Calculated properties

| compound | symmetry | method | remark | density of states within about 0.4 eV of the Fermi level [states/eV per atom] |
|---|---|---|---|---|
| trigonal WTeReO9 | P3m1 | PBEsol | doubtful: the average over energy may be far from the value at the Fermi level itself, and can even change the other way | 0.247 |